Calculated properties

- surface-fluorinated monoclinic HfO2(001) bearing 7.6 bridging fluorine atoms per square nanometer, surface Hf atom (bonded to 5 O and 2 F, and to F of the adsorbate; 1.3 Å below the adsorbate-free surface's top heavy atom) beside reacted NF3 (split into NO (with O from the slab, with no bond to the surface) and 3 × F (on Hf)), coverage 0.95 per nm²: r2SCAN ΔSCF on r2SCAN+rVV10 geometries (remark: its lab check passed, but had no case like this; one of several forms of this termination; the surface is metastable, as it has a lower form; its calibration, in a metal, may not carry over; other products may be lower; less sure for a transition metal in a compound) Hf 4f7/2 binding energy (referenced to the vacuum level of the adsorbate-free surface, calibrated to one measured line) 23.04 eV